Computed values

| Compound | Symmetry | Case | lab value | Method | Remark | Result |
|---|---|---|---|---|---|---|
| ZrTeSe4 | C2/m, monoclinic | (100) biaxial strain, ε = -3% | - | HSE06+D3 | - | computed smallest direct gap 0.980 eV; hole effective mass m_h* harmonically averaged over directions 0.224 m0; strain-induced change in total energy 19.37 meV/atom; mean in-plane normal stress in the tension-positive convention -4.033 GPa |
| Nb4GaC3 | P6_3/mmc, hexagonal | - | - | PET-OMAD-S (machine-learned potential) | - | E_form -0.64 eV atom⁻¹ |
| CuInOTe | P4/nmm | - | - | HSE06 | - | density of states within about 0.2 eV of the Fermi energy 0.213 states/eV per atom |
| LaPd4Zn | F-43m, cubic | - | - | LDA | doubtful: it includes the strain energy of another functional's geometry | E_form -0.56 eV atom⁻¹ |
| Ag2MnTeO6 | R3, rhombohedral | - | - | mBEEF | - | largest on-site spin moment 2.822 μ_B; median ħω of optical transitions 4.799 eV |
| ZnAl4As4Te | R3m, rhombohedral | - | - | MACE-MPA-0 (machine-learned potential) | - | K_0 72 GPa |
| Sb | Pm-3m | - | Sb (amorphous): band gap = 0.1 eV | PBEsol+SOC | - | computed band-gap energy 0.00 eV |
| Pb4GeS2Se3 | R-3m, rhombohedral | - | - | PBEsol | - | polycrystalline shear modulus in the Voigt-Reuss-Hill approximation 33.95 GPa; Young's modulus E in the Hill approximation 85.24 GPa; elastic stiffness c11 100.0 GPa; elastic stiffness c12 27.73 GPa; elastic stiffness c13 44.94 GPa; elastic stiffness c33 87.41 GPa |